Relaxed structures from a DFT study of these cases:
- tetrakis(dimethylamido)hafnium adsorbed on β-Si3N4(0001) with 6.0 Si-H and 6.0 NH per nm²
- the reaction N-H* + Hf(NMe2)4 → N-Hf(NMe2)3* + HNMe2 (Hf(NMe2)4 = tetrakis(dimethylamido)hafnium) on β-Si3N4(0001) with 6.0 Si-H and 6.0 NH per nm²
- the reaction Si-H* + Hf(NMe2)4 → Si-NMe2* + HfH(NMe2)3 (Hf(NMe2)4 = tetrakis(dimethylamido)hafnium) on β-Si3N4(0001) with 6.0 Si-H and 6.0 NH per nm²

They can include metastable forms and reference structures, such as a clean host or a free molecule. Learned potentials proposed many of the starting structures, and made any amorphous part.

A slab (C8H60HfN64Si45), relaxed in r2SCAN+rVV10 with the first 60 atoms held:
178
Lattice="13.1581 0 0 -6.5791 11.3953 0 0 0 30" pbc="T T F"
H 10.907 0.976 6
H 6.859 1.361 6
H 1.971 1.461 6
H 4.328 4.775 6
H 0.28 5.159 6
H 8.55 5.26 6
H -2.251 8.573 6
H 6.859 8.958 6
H 1.971 9.058 6
H 4.546 1.866 6.36
H -0.657 2.727 6.36
H 9.268 3.005 6.359
H -2.033 5.664 6.36
H 5.922 6.525 6.36
H 2.69 6.803 6.359
H 4.546 9.463 6.36
H -0.657 10.323 6.36
H -3.89 10.602 6.359
N 8.772 0 7.197
Si 10.487 0.212 7.197
Si 7.731 1.378 7.197
Si 1.52 2.207 7.197
N -0.203 2.392 7.197
N 4.609 2.426 7.197
N 8.752 2.779 7.197
N 2.193 3.798 7.197
Si 3.908 4.011 7.197
Si 1.152 5.177 7.197
Si 8.099 6.006 7.197
N -1.97 6.225 7.197
N 6.376 6.19 7.197
N 2.173 6.577 7.197
N -4.386 7.597 7.197
Si -2.672 7.809 7.197
Si 7.731 8.975 7.197
Si 1.52 9.804 7.197
N -0.203 9.989 7.197
N 4.609 10.023 7.197
N -4.406 10.375 7.197
N 4.386 0 8.649
N 10.985 1.02 8.649
N 1.97 1.372 8.649
N 6.782 1.406 8.649
Si 5.059 1.591 8.649
Si -1.152 2.42 8.649
Si 9.251 3.586 8.649
N -2.193 3.798 8.649
N 4.406 4.818 8.649
N 0.203 5.205 8.649
N 8.549 5.171 8.649
Si -1.52 5.39 8.649
Si 5.427 6.218 8.649
Si 2.672 7.384 8.649
N 4.386 7.597 8.649
N -2.173 8.617 8.649
N 1.97 8.969 8.649
N 6.782 9.003 8.649
Si 5.059 9.188 8.649
Si -1.152 10.017 8.649
Si -3.908 11.183 8.649
N 8.772 0 10.111
Si 10.489 0.201 10.094
Si 7.739 1.386 10.095
Si 1.508 2.211 10.094
N -0.219 2.392 10.102
N 4.615 2.412 10.104
N 8.761 2.792 10.104
N 2.193 3.798 10.112
Si 3.909 3.999 10.093
Si 1.161 5.184 10.093
Si 8.088 6.01 10.095
N -1.964 6.212 10.104
N 6.36 6.192 10.104
N 2.182 6.589 10.103
N -4.386 7.597 10.113
Si -2.67 7.799 10.095
Si 7.738 8.983 10.095
Si 1.509 9.809 10.093
N -0.219 9.99 10.105
N 4.616 10.009 10.104
N -4.397 10.387 10.104
N 10.966 1.022 11.531
N 1.983 1.389 11.531
N 6.791 1.39 11.534
N 4.384 4.821 11.531
N 0.212 5.184 11.528
N 8.561 5.189 11.534
N -2.195 8.618 11.536
N 1.981 8.986 11.53
N 6.79 8.983 11.535
Si 5.076 1.592 11.57
Si -1.159 2.406 11.569
Si 9.243 3.602 11.57
Si -1.501 5.389 11.568
Si 5.418 6.205 11.569
Si 2.66 7.398 11.57
Si 5.074 9.187 11.57
Si -1.159 10 11.571
Si -3.915 11.197 11.569
N 4.388 0 11.688
N -2.192 3.799 11.685
N 4.383 7.596 11.688
Si 10.473 0.257 13.004
Si 7.7 1.352 13.007
Si 1.562 2.196 13.004
N -0.141 2.369 12.95
N 4.605 2.495 12.955
N 8.698 2.745 12.955
Si 3.896 4.057 13.004
Si 1.115 5.143 13.007
Si 8.14 5.995 13.009
N 6.434 6.161 12.954
N -1.974 6.289 12.954
N 2.111 6.538 12.952
Si -2.683 7.849 13.009
Si 7.7 8.945 13.008
Si 1.566 9.796 13.002
N -0.142 9.952 12.956
N 4.603 10.091 12.954
N -4.461 10.339 12.953
N 8.769 0.004 13.152
N 2.194 3.798 13.167
N -4.387 7.597 13.161
H 4.543 1.935 13.796
H -0.553 2.784 13.778
H 9.215 2.97 13.796
H -2.03 5.725 13.793
H 5.977 6.486 13.797
H 2.651 6.727 13.787
H 4.534 9.53 13.794
H -0.593 10.293 13.796
H -3.958 10.576 13.798
H 0.172 5.138 14.141
H 10.932 1.048 14.163
H 2.015 1.388 14.158
H 6.784 1.363 14.171
H 4.364 4.854 14.16
H 8.588 5.195 14.172
H -2.212 8.633 14.174
H 2.031 9.003 14.159
H 6.784 8.959 14.172
H -1.888 3.42 15.034
H 0.637 7.442 15.169
H -0.399 1.269 15.465
H 3.253 7.27 15.53
H 3.046 3.141 15.615
C -1.571 3.678 16.061
H -1.611 4.769 16.14
C 0.632 7.097 16.212
C -0.216 1.729 16.446
N -0.258 3.182 16.401
H -0.343 6.626 16.387
H 3.588 1.691 16.471
C 3.554 2.792 16.525
H 4.59 3.162 16.481
N 1.709 6.168 16.504
C 3.006 6.802 16.498
H 10.812 3.273 16.732
H 3.79 6.074 16.721
H 0.765 1.389 16.789
H 0.682 7.984 16.862
H 12.184 1.327 17.137
H 3.067 7.611 17.244
Hf 1.2 4.343 17.28
N 2.855 3.257 17.705
C 3.473 2.814 18.932
H 3.511 1.715 18.993
H 4.507 3.177 19.019
N 0.391 4.821 19.075
H -0.791 3.087 19.182
H 1.391 6.655 19.282
H 2.91 3.182 19.79
C -0.572 3.986 19.764
C 0.676 6.029 19.821
H -1.522 4.516 19.932
H -0.234 6.625 19.991
H -0.201 3.668 20.749
H 1.102 5.803 20.809

A slab (C6H53HfN63Si45), relaxed in r2SCAN+rVV10 with the first 60 atoms held:
168
Lattice="13.1581 0 0 -6.5791 11.3953 0 0 0 30" pbc="T T F"
H 10.907 0.976 6
H 6.859 1.361 6
H 1.971 1.461 6
H 4.328 4.775 6
H 0.28 5.159 6
H 8.55 5.26 6
H -2.251 8.573 6
H 6.859 8.958 6
H 1.971 9.058 6
H 4.546 1.866 6.36
H -0.657 2.727 6.36
H 9.268 3.005 6.359
H -2.033 5.664 6.36
H 5.922 6.525 6.36
H 2.69 6.803 6.359
H 4.546 9.463 6.36
H -0.657 10.323 6.36
H -3.89 10.602 6.359
N 8.772 0 7.197
Si 10.487 0.212 7.197
Si 7.731 1.378 7.197
Si 1.52 2.207 7.197
N -0.203 2.392 7.197
N 4.609 2.426 7.197
N 8.752 2.779 7.197
N 2.193 3.798 7.197
Si 3.908 4.011 7.197
Si 1.152 5.177 7.197
Si 8.099 6.006 7.197
N -1.97 6.225 7.197
N 6.376 6.19 7.197
N 2.173 6.577 7.197
N -4.386 7.597 7.197
Si -2.672 7.809 7.197
Si 7.731 8.975 7.197
Si 1.52 9.804 7.197
N -0.203 9.989 7.197
N 4.609 10.023 7.197
N -4.406 10.375 7.197
N 4.386 0 8.649
N 10.985 1.02 8.649
N 1.97 1.372 8.649
N 6.782 1.406 8.649
Si 5.059 1.591 8.649
Si -1.152 2.42 8.649
Si 9.251 3.586 8.649
N -2.193 3.798 8.649
N 4.406 4.818 8.649
N 0.203 5.205 8.649
N 8.549 5.171 8.649
Si -1.52 5.39 8.649
Si 5.427 6.218 8.649
Si 2.672 7.384 8.649
N 4.386 7.597 8.649
N -2.173 8.617 8.649
N 1.97 8.969 8.649
N 6.782 9.003 8.649
Si 5.059 9.188 8.649
Si -1.152 10.017 8.649
Si -3.908 11.183 8.649
N 8.767 0.004 10.101
Si 10.481 0.204 10.089
Si 7.742 1.398 10.091
Si 1.51 2.213 10.091
N -0.218 2.394 10.105
N 4.614 2.415 10.101
N 8.762 2.8 10.128
N 2.19 3.8 10.105
Si 3.906 3.999 10.084
Si 1.157 5.185 10.092
Si 8.092 5.997 10.103
N -1.969 6.211 10.103
N 6.364 6.191 10.102
N 2.18 6.589 10.1
N 8.771 7.59 10.123
Si -2.67 7.799 10.094
Si 7.741 8.979 10.095
Si 1.506 9.813 10.089
N -0.221 9.99 10.104
N 4.616 10.015 10.101
N -4.394 10.384 10.103
N 10.946 1.032 11.523
N 2.001 1.394 11.523
N 6.787 1.389 11.525
N 4.378 4.831 11.51
N 0.203 5.185 11.527
N -2.201 8.629 11.531
N 1.982 8.989 11.524
N 6.793 8.989 11.535
Si 5.076 1.603 11.571
Si -1.167 2.406 11.566
N 8.55 5.177 11.56
Si -1.514 5.384 11.567
Si 5.411 6.21 11.557
Si 2.665 7.405 11.558
Si 5.077 9.196 11.566
Si -1.159 10.009 11.57
Si -3.909 11.2 11.564
N 4.39 0.009 11.694
Si 9.227 3.573 11.652
N 10.96 3.796 11.693
N 4.388 7.606 11.676
N -0.143 2.318 12.941
N -1.989 6.298 12.944
N 2.127 6.542 12.935
N 4.609 10.099 12.95
Si 10.471 0.263 12.995
Si 7.729 1.375 12.975
Si 1.56 2.19 12.994
N 4.614 2.529 12.951
Si 3.865 4.078 12.977
Si 1.12 5.157 12.993
Si 8.123 6.02 12.999
N 6.419 6.172 12.954
Si -2.685 7.86 13.004
Si 7.697 8.962 13.01
Si 1.563 9.8 12.993
N -0.143 9.955 12.953
N -4.459 10.349 12.953
N 8.772 0.005 13.123
N 8.703 2.78 13.092
N 2.174 3.795 13.129
N -4.393 7.608 13.17
H 4.54 1.972 13.794
H -0.621 2.408 13.826
H -2.046 5.751 13.792
H 5.97 6.563 13.774
H 2.618 6.784 13.784
H 4.549 9.545 13.794
H -0.584 10.314 13.791
H -3.944 10.577 13.793
H 10.953 1.066 14.136
H 6.799 1.374 14.141
H 4.262 4.941 14.101
H 2.009 1.404 14.167
H 0.243 5.215 14.166
H 8.552 5.233 14.202
H -2.216 8.645 14.168
H 2.026 9.005 14.154
H 6.779 8.974 14.172
H -1.591 3.951 14.508
H 6.175 4.252 14.626
Hf 8.794 3.072 15.257
C -1.555 4.209 15.572
H -1.203 5.248 15.646
C 6.003 4.134 15.697
H 5.105 3.506 15.821
H 1.542 10.81 15.909
H -0.772 3.584 16.039
H 5.755 5.129 16.103
H 7.025 0.768 16.248
N 9.062 1.288 16.219
N 10.315 4.037 16.178
H 4.019 11.223 16.2
N 7.151 3.548 16.331
C 7.999 0.342 16.49
H 11.132 1.481 16.537
C 10.322 0.769 16.704
H 7.987 0.059 17.554
C 10.322 4.459 17.562
C 6.913 3.263 17.728
H -2.526 5.509 17.655
H 10.274 0.552 17.782
H 6.006 2.654 17.857
H 9.331 4.364 18.004
H 7.75 2.714 18.16
H -2.135 3.857 18.161
H 6.766 4.186 18.309

A slab (C6H53HfN63Si45), relaxed in r2SCAN+rVV10 with the first 60 atoms held:
168
Lattice="13.1581 0 0 -6.5791 11.3953 0 0 0 30" pbc="T T F"
H 10.907 0.976 6
H 6.859 1.361 6
H 1.971 1.461 6
H 4.328 4.775 6
H 0.28 5.159 6
H 8.55 5.26 6
H -2.251 8.573 6
H 6.859 8.958 6
H 1.971 9.058 6
H 4.546 1.866 6.36
H -0.657 2.727 6.36
H 9.268 3.005 6.359
H -2.033 5.664 6.36
H 5.922 6.525 6.36
H 2.69 6.803 6.359
H 4.546 9.463 6.36
H -0.657 10.323 6.36
H -3.89 10.602 6.359
N 8.772 0 7.197
Si 10.487 0.212 7.197
Si 7.731 1.378 7.197
Si 1.52 2.207 7.197
N -0.203 2.392 7.197
N 4.609 2.426 7.197
N 8.752 2.779 7.197
N 2.193 3.798 7.197
Si 3.908 4.011 7.197
Si 1.152 5.177 7.197
Si 8.099 6.006 7.197
N -1.97 6.225 7.197
N 6.376 6.19 7.197
N 2.173 6.577 7.197
N -4.386 7.597 7.197
Si -2.672 7.809 7.197
Si 7.731 8.975 7.197
Si 1.52 9.804 7.197
N -0.203 9.989 7.197
N 4.609 10.023 7.197
N -4.406 10.375 7.197
N 4.386 0 8.649
N 10.985 1.02 8.649
N 1.97 1.372 8.649
N 6.782 1.406 8.649
Si 5.059 1.591 8.649
Si -1.152 2.42 8.649
Si 9.251 3.586 8.649
N -2.193 3.798 8.649
N 4.406 4.818 8.649
N 0.203 5.205 8.649
N 8.549 5.171 8.649
Si -1.52 5.39 8.649
Si 5.427 6.218 8.649
Si 2.672 7.384 8.649
N 4.386 7.597 8.649
N -2.173 8.617 8.649
N 1.97 8.969 8.649
N 6.782 9.003 8.649
Si 5.059 9.188 8.649
Si -1.152 10.017 8.649
Si -3.908 11.183 8.649
N 8.768 0.001 10.105
Si 10.483 0.202 10.084
Si 7.741 1.395 10.091
Si 1.509 2.213 10.094
N -0.216 2.395 10.096
N 4.611 2.414 10.103
N 8.765 2.794 10.118
N 2.192 3.8 10.113
Si 3.908 4.002 10.092
Si 1.16 5.186 10.093
Si 8.09 5.997 10.099
N -1.966 6.213 10.1
N 6.361 6.191 10.104
N 2.185 6.59 10.104
N 8.77 7.59 10.12
Si -2.671 7.799 10.095
Si 7.74 8.98 10.096
Si 1.506 9.811 10.091
N -0.221 9.991 10.105
N 4.616 10.012 10.103
N -4.396 10.387 10.105
N 10.963 1.031 11.511
N 1.971 1.391 11.538
N 6.787 1.396 11.527
N 4.38 4.829 11.529
N 0.209 5.195 11.528
N 8.552 5.169 11.543
N -2.194 8.618 11.536
N 1.981 8.987 11.528
N 6.794 8.991 11.537
Si 5.074 1.598 11.57
Si -1.161 2.415 11.556
Si 9.239 3.572 11.628
Si -1.51 5.386 11.562
Si 5.418 6.21 11.567
Si 2.666 7.404 11.566
Si 5.08 9.201 11.573
Si -1.164 10.006 11.57
Si -3.918 11.203 11.57
N 4.384 0.007 11.689
N -2.193 3.798 11.672
N 4.389 7.608 11.693
N -0.159 2.384 12.95
N -1.985 6.278 12.948
N 2.122 6.547 12.95
Si 10.461 0.275 12.973
Si 7.719 1.373 12.984
Si 1.544 2.204 13.007
N 4.605 2.511 12.954
Si 3.877 4.066 12.999
Si 1.115 5.162 13
Si 8.147 6.013 12.99
N 6.439 6.17 12.951
Si -2.673 7.844 13.011
Si 7.703 8.955 13.011
Si 1.557 9.797 12.997
N -0.148 9.959 12.954
N 4.618 10.12 12.957
N -4.461 10.349 12.959
N 8.769 0.001 13.123
N 8.751 2.744 13.063
N 2.178 3.806 13.159
N -4.382 7.608 13.162
H -0.59 2.879 13.723
H 4.529 1.948 13.792
H -2.037 5.696 13.777
H 5.994 6.538 13.782
H 2.635 6.772 13.792
H 4.522 9.559 13.794
H -0.591 10.318 13.79
H -3.94 10.573 13.797
H 10.918 1.145 14.091
H 6.787 1.363 14.142
H 1.998 1.407 14.17
H 4.328 4.876 14.152
H 0.195 5.189 14.156
H 8.624 5.221 14.152
H -2.203 8.626 14.177
H 2.015 9.007 14.163
H 6.785 8.961 14.173
H 6.395 4.058 14.666
Hf 9.294 2.945 15.128
H -0.859 2.185 15.746
N -2.112 3.885 15.675
C 6.516 4.242 15.733
H 3.348 10.644 15.802
H -0.007 3.729 15.864
H 6.317 5.312 15.915
H -3.058 5.761 15.912
H -1.284 5.829 15.878
H 11.156 0.483 16.134
H 0.967 11.214 16.138
N 9.159 1.185 16.175
C -0.925 3.196 16.154
N 7.831 3.858 16.17
C -2.148 5.238 16.217
H 5.731 3.679 16.264
C 10.151 0.154 16.393
H 7.113 1.478 16.59
C 7.884 0.714 16.687
H -0.918 3.114 17.252
H -2.12 5.234 17.318
H 3.585 11.243 17.449
C 8.026 4.048 17.592
H 7.963 0.431 17.747
H 9.018 3.701 17.899
H 7.938 5.107 17.875
H 7.285 3.485 18.179

A slab (C2H41N61Si45), relaxed in r2SCAN+rVV10 with the first 60 atoms held:
149
Lattice="13.1581 0 0 -6.5791 11.3953 0 0 0 30" pbc="T T F"
H 10.907 0.976 6
H 6.859 1.361 6
H 1.971 1.461 6
H 4.328 4.775 6
H 0.28 5.159 6
H 8.55 5.26 6
H -2.251 8.573 6
H 6.859 8.958 6
H 1.971 9.058 6
H 4.546 1.866 6.36
H -0.657 2.727 6.36
H 9.268 3.005 6.359
H -2.033 5.664 6.36
H 5.922 6.525 6.36
H 2.69 6.803 6.359
H 4.546 9.463 6.36
H -0.657 10.323 6.36
H -3.89 10.602 6.359
N 8.772 0 7.197
Si 10.487 0.212 7.197
Si 7.731 1.378 7.197
Si 1.52 2.207 7.197
N -0.203 2.392 7.197
N 4.609 2.426 7.197
N 8.752 2.779 7.197
N 2.193 3.798 7.197
Si 3.908 4.011 7.197
Si 1.152 5.177 7.197
Si 8.099 6.006 7.197
N -1.97 6.225 7.197
N 6.376 6.19 7.197
N 2.173 6.577 7.197
N -4.386 7.597 7.197
Si -2.672 7.809 7.197
Si 7.731 8.975 7.197
Si 1.52 9.804 7.197
N -0.203 9.989 7.197
N 4.609 10.023 7.197
N -4.406 10.375 7.197
N 4.386 0 8.649
N 10.985 1.02 8.649
N 1.97 1.372 8.649
N 6.782 1.406 8.649
Si 5.059 1.591 8.649
Si -1.152 2.42 8.649
Si 9.251 3.586 8.649
N -2.193 3.798 8.649
N 4.406 4.818 8.649
N 0.203 5.205 8.649
N 8.549 5.171 8.649
Si -1.52 5.39 8.649
Si 5.427 6.218 8.649
Si 2.672 7.384 8.649
N 4.386 7.597 8.649
N -2.173 8.617 8.649
N 1.97 8.969 8.649
N 6.782 9.003 8.649
Si 5.059 9.188 8.649
Si -1.152 10.017 8.649
Si -3.908 11.183 8.649
N 8.769 0.002 10.109
Si 10.485 0.203 10.091
Si 7.738 1.389 10.094
Si 1.51 2.213 10.091
N -0.218 2.395 10.102
N 4.614 2.414 10.103
N 8.76 2.793 10.104
N 2.188 3.802 10.113
Si 3.905 4.001 10.094
Si 1.152 5.188 10.115
Si 8.087 6.009 10.094
N -1.955 6.211 10.106
N 6.361 6.191 10.103
N 2.179 6.591 10.102
N -4.385 7.595 10.112
Si -2.668 7.795 10.093
Si 7.741 8.981 10.093
Si 1.508 9.811 10.091
N -0.219 9.988 10.104
N 4.615 10.013 10.1
N -4.395 10.385 10.102
N 10.956 1.024 11.529
N 1.987 1.387 11.524
N 6.791 1.389 11.534
N 4.382 4.821 11.532
N 8.555 5.188 11.534
N -2.201 8.621 11.531
N 1.986 8.993 11.528
N 6.792 8.992 11.531
Si 5.075 1.592 11.567
Si -1.164 2.404 11.561
Si 9.244 3.605 11.567
N 0.223 5.201 11.585
Si -1.496 5.389 11.576
Si 5.417 6.203 11.566
Si 2.674 7.408 11.555
Si 5.078 9.193 11.563
Si -1.161 9.999 11.568
Si -3.913 11.196 11.565
N 4.389 -0.001 11.687
N -2.19 3.799 11.679
N 4.394 7.603 11.671
N -0.149 2.34 12.941
N -2.023 6.286 12.936
N 2.15 6.554 12.941
N 4.601 10.092 12.948
Si 10.473 0.257 13.003
Si 7.701 1.356 13.007
Si 1.557 2.193 12.99
N 4.601 2.493 12.951
N 8.7 2.746 12.953
Si 3.888 4.052 13.004
Si 8.135 5.997 13.007
N 6.428 6.159 12.953
Si -2.705 7.853 12.999
Si 7.692 8.955 13.008
Si 1.567 9.798 13.001
N -0.142 9.947 12.955
N -4.46 10.343 12.952
N 2.185 3.792 13.146
Si 1.151 5.173 13.073
N 8.77 0.006 13.158
N 8.754 7.604 13.161
H 4.542 1.935 13.792
H -0.619 2.617 13.791
H 9.206 2.982 13.797
H -2.02 5.735 13.784
H 5.972 6.484 13.795
H 2.654 6.806 13.781
H 4.556 9.537 13.792
H -0.591 10.301 13.79
H -3.951 10.575 13.795
H 10.943 1.043 14.168
H 2.003 1.399 14.16
H 6.784 1.367 14.17
H 4.352 4.836 14.171
H 8.58 5.2 14.173
H -2.225 8.638 14.16
H 2.019 8.999 14.163
H 6.773 8.976 14.169
H 0.046 7.374 14.389
N 0.339 5.299 14.585
C -0.013 6.593 15.144
H 0.811 3.37 15.294
C 0.228 4.247 15.573
H -1.034 6.596 15.55
H -0.816 3.936 15.743
H 0.663 6.854 15.972
H 0.619 4.591 16.539

A slab (C2H41N61Si45), relaxed in r2SCAN+rVV10 with the first 60 atoms held:
149
Lattice="13.1581 0 0 -6.5791 11.3953 0 0 0 30" pbc="T T F"
H 10.907 0.976 6
H 6.859 1.361 6
H 1.971 1.461 6
H 4.328 4.775 6
H 0.28 5.159 6
H 8.55 5.26 6
H -2.251 8.573 6
H 6.859 8.958 6
H 1.971 9.058 6
H 4.546 1.866 6.36
H -0.657 2.727 6.36
H 9.268 3.005 6.359
H -2.033 5.664 6.36
H 5.922 6.525 6.36
H 2.69 6.803 6.359
H 4.546 9.463 6.36
H -0.657 10.323 6.36
H -3.89 10.602 6.359
N 8.772 0 7.197
Si 10.487 0.212 7.197
Si 7.731 1.378 7.197
Si 1.52 2.207 7.197
N -0.203 2.392 7.197
N 4.609 2.426 7.197
N 8.752 2.779 7.197
N 2.193 3.798 7.197
Si 3.908 4.011 7.197
Si 1.152 5.177 7.197
Si 8.099 6.006 7.197
N -1.97 6.225 7.197
N 6.376 6.19 7.197
N 2.173 6.577 7.197
N -4.386 7.597 7.197
Si -2.672 7.809 7.197
Si 7.731 8.975 7.197
Si 1.52 9.804 7.197
N -0.203 9.989 7.197
N 4.609 10.023 7.197
N -4.406 10.375 7.197
N 4.386 0 8.649
N 10.985 1.02 8.649
N 1.97 1.372 8.649
N 6.782 1.406 8.649
Si 5.059 1.591 8.649
Si -1.152 2.42 8.649
Si 9.251 3.586 8.649
N -2.193 3.798 8.649
N 4.406 4.818 8.649
N 0.203 5.205 8.649
N 8.549 5.171 8.649
Si -1.52 5.39 8.649
Si 5.427 6.218 8.649
Si 2.672 7.384 8.649
N 4.386 7.597 8.649
N -2.173 8.617 8.649
N 1.97 8.969 8.649
N 6.782 9.003 8.649
Si 5.059 9.188 8.649
Si -1.152 10.017 8.649
Si -3.908 11.183 8.649
N 8.769 0.002 10.109
Si 10.485 0.203 10.091
Si 7.738 1.388 10.094
Si 1.51 2.213 10.091
N -0.218 2.395 10.101
N 4.614 2.414 10.103
N 8.76 2.793 10.104
N 2.188 3.801 10.113
Si 3.905 4.001 10.094
Si 1.152 5.188 10.115
Si 8.087 6.009 10.094
N -1.956 6.21 10.106
N 6.361 6.191 10.103
N 2.18 6.59 10.102
N -4.385 7.595 10.112
Si -2.668 7.795 10.093
Si 7.741 8.981 10.093
Si 1.508 9.811 10.091
N -0.219 9.99 10.104
N 4.614 10.013 10.1
N -4.395 10.385 10.102
N 10.956 1.023 11.529
N 1.987 1.387 11.524
N 6.791 1.389 11.534
N 4.382 4.821 11.532
N 8.556 5.188 11.534
N -2.202 8.622 11.531
N 1.986 8.992 11.528
N 6.792 8.992 11.531
Si 5.075 1.592 11.567
Si -1.164 2.403 11.561
Si 9.245 3.605 11.567
N 0.223 5.2 11.585
Si -1.497 5.389 11.576
Si 5.418 6.203 11.566
Si 2.674 7.408 11.555
Si 5.078 9.193 11.563
Si -1.161 9.999 11.568
Si -3.913 11.196 11.565
N 4.389 -0.001 11.687
N -2.19 3.798 11.678
N 4.394 7.603 11.67
N -0.149 2.341 12.941
N -2.021 6.287 12.936
N 2.151 6.554 12.94
N 4.601 10.092 12.948
Si 10.473 0.257 13.003
Si 7.701 1.355 13.006
Si 1.557 2.193 12.991
N 4.601 2.493 12.951
N 8.7 2.746 12.953
Si 3.888 4.051 13.004
Si 8.136 5.997 13.007
N 6.429 6.159 12.953
Si -2.704 7.853 12.999
Si 7.692 8.955 13.008
Si 1.567 9.798 13.001
N -0.142 9.946 12.954
N -4.46 10.343 12.952
N 2.186 3.792 13.146
Si 1.152 5.173 13.072
N 8.77 0.005 13.157
N 8.754 7.604 13.16
H 4.545 1.936 13.793
H -0.616 2.63 13.789
H 9.203 2.985 13.797
H -1.991 5.744 13.789
H 5.972 6.481 13.796
H 2.654 6.807 13.781
H 4.557 9.537 13.792
H -0.592 10.298 13.79
H -3.953 10.577 13.795
H 10.943 1.043 14.168
H 2.004 1.399 14.16
H 6.784 1.366 14.169
H 4.353 4.836 14.171
H 8.58 5.201 14.173
H -2.224 8.637 14.161
H 2.019 8.999 14.163
H 6.773 8.976 14.169
H 0.03 7.372 14.377
N 0.334 5.299 14.583
C -0.003 6.598 15.14
H 0.808 3.369 15.29
C 0.254 4.258 15.586
H -1.012 6.601 15.577
H -0.786 3.968 15.806
H 0.696 6.87 15.945
H 0.695 4.603 16.531
